1. tetragonal In<sub>9</sub>YCa<sub>2</sub> in No. 123: r²SCAN L* value 92, colour parameter a* 0.00, b* 2, chroma in the CIE L*a*b* colour space 2